{"formula": "La3Ga3Al8 intermetallic", "sg": "Immm", "xc": "r2SCAN", "heat of formation [eV per atom]": -0.44}
{"formula": "Rh2Ir2Pt intermetallic", "sg": "P-3m1", "xc": "r2SCAN", "heat of formation [eV per atom]": 0.01}
{"formula": "C7H6AgF3N2O2", "sg": "P-1", "xc": "r2SCAN+rVV10", "heat of formation [eV per atom]": -0.57}
{"formula": "rubidium potassium indium iodide (RbK3In2I6)", "sg": "C2/m", "xc": "r2SCAN+rVV10", "heat of formation [eV per atom]": -1.27}
{"formula": "Mg3Ir2In intermetallic", "sg": "Cmmm", "xc": "r2SCAN", "heat of formation [eV per atom]": -0.29}
{"formula": "KYSeS", "sg": "R3m", "xc": "r2SCAN+rVV10", "heat of formation [eV per atom]": -2.13}
{"formula": "La4IrCu intermetallic", "sg": "P2_1/m", "xc": "r2SCAN", "heat of formation [eV per atom]": -0.37}
{"formula": "La2MgNi4Ga3 intermetallic", "sg": "P-4m2", "xc": "r2SCAN", "heat of formation [eV per atom]": -0.47}
{"formula": "YAgBi2 intermetallic", "sg": "P4/nmm", "xc": "r2SCAN+rVV10", "heat of formation [eV per atom]": -0.54}
{"formula": "NaEuP2O7", "sg": "P21/c", "xc": "r2SCAN", "heat of formation [eV per atom]": -2.72}
{"formula": "C6H5K2NaO7", "sg": "P-1", "xc": "r2SCAN+rVV10", "heat of formation [eV per atom]": -1.12}
{"formula": "HfFe5", "sg": "F-43m", "xc": "r2SCAN", "heat of formation [eV per atom]": -0.13}
{"formula": "Ba5Sr3Ir2", "sg": "Ibam", "xc": "r2SCAN", "heat of formation [eV per atom]": -0.13}
{"formula": "MnSnGeO6", "sg": "P4_2nm", "xc": "r2SCAN+U", "heat of formation [eV per atom]": -1.87}
{"formula": "sodium aluminum boride (NaAlB14)", "sg": "Imma", "xc": "r2SCAN", "heat of formation [eV per atom]": -0.17}
{"formula": "C12H8Ag3N3O7", "sg": "P-1", "xc": "r2SCAN+rVV10", "heat of formation [eV per atom]": -0.25}
{"formula": "CaAu5Ga intermetallic", "sg": "I-4m2", "xc": "r2SCAN", "heat of formation [eV per atom]": -0.43}
{"formula": "C18H12ClCu2N4O2", "sg": "Ama2", "xc": "r2SCAN+rVV10", "heat of formation [eV per atom]": -0.12}
{"formula": "C8H8Br2F2", "sg": "P2_1/c", "xc": "r2SCAN+rVV10", "heat of formation [eV per atom]": -0.19}
{"formula": "sodium cerium cobalt fluoride (Na2CeCoF8)", "sg": "P2/m", "xc": "r2SCAN+U", "heat of formation [eV per atom]": -3.21}
{"formula": "Rb2PuBr4Cl2", "sg": "C2/m", "xc": "r2SCAN+U", "heat of formation [eV per atom]": -1.95}
{"formula": "Ru2AuAl3 intermetallic", "sg": "Cmmm", "xc": "r2SCAN", "heat of formation [eV per atom]": -0.70}
{"formula": "barium silver copper fluoride (BaAg2CuF6)", "sg": "P2_1/c", "xc": "r2SCAN+U", "heat of formation [eV per atom]": -2.23}
{"formula": "Tl2TiBr2F4", "sg": "I4/mmm", "xc": "r2SCAN", "heat of formation [eV per atom]": -2.39}
{"formula": "Y6SbAs2Te3", "sg": "C2/m", "xc": "r2SCAN+rVV10", "heat of formation [eV per atom]": -1.69}
{"formula": "Ag3Au4Al2", "sg": "C2/m", "xc": "r2SCAN", "heat of formation [eV per atom]": -0.17}
{"formula": "lanthanum nickel silicide (La3Ni3Si2)", "sg": "Pnma", "xc": "r2SCAN", "heat of formation [eV per atom]": -0.66}
{"formula": "MnSn3(PO4)4", "sg": "Pm", "xc": "r2SCAN+U", "heat of formation [eV per atom]": -2.19}
{"formula": "cesium rubidium yttrium fluoride (Cs2RbYF6)", "sg": "Fm-3m", "xc": "r2SCAN", "heat of formation [eV per atom]": -3.57}
{"formula": "MgAu2ZnAl intermetallic", "sg": "P3m1", "xc": "r2SCAN", "heat of formation [eV per atom]": -0.43}
{"formula": "Nb4Cr2C3P3", "sg": "C2/c", "xc": "r2SCAN", "heat of formation [eV per atom]": -0.64}
{"formula": "MgCu3Au4 intermetallic", "sg": "Pmma", "xc": "r2SCAN", "heat of formation [eV per atom]": -0.19}